As measured, Si (diamond, Fd-3m) has a bulk modulus of 99 GPa. PBEsol gives simple cubic Si a bulk modulus of 108 GPa.
PBEsol gives In2GaP2As in No. 44 a bulk modulus of 68 GPa.
When BaSe (Fm-3m) is measured, the bulk modulus is 39.6 GPa (298 K, isothermal). PET-OMAD-S (machine-learned potential) gives rock salt BaSe a bulk modulus of 39 GPa.
rigid-ion Morse (force field) gives LiScO2 in No. 92 a bulk modulus of 79 GPa.